DFT results

Compound; Symmetry; Case; Method; Result; expt.
diamond cubic Sn; -; (311) surface plane; DFT (PBE); WF 4.13 eV; Sn (I41/amd): work function 4.35 eV
ThAs₂; Pnma; (101) surface plane; r²SCAN+rVV10; surface energy per unit area 1.30 J/m^2; -
NaHoCl₄; P2/c; (010) surface plane; r²SCAN+rVV10; CO adsorption energy E_ads from the exchange-correlation functional used in this trial -0.31 eV; -
Ag₃Pd/Pt(111) at 150 °C; -; -; PBE; "d-band centre position Ed -3.81 eV; energy of the most favorable exchange with the second layer -0.01 eV; adsorption energy of CO -1.46 eV; CO–metal stretching vibration frequency in the atop geometry 445 cm-1; Θ_CO 0.25 ML"; -